When a $\mathrm{Mg_{Al}}$-$\mathrm{C_{Al}}$ pair in α-Al$_2$O$_3$ (charge 0, C1 symmetry) is calculated with r2SCAN meta-GGA, the mean distance from C to 3 O neighbours (for the defect's C) is 1.296 Å and the net spin moment is 0 μB.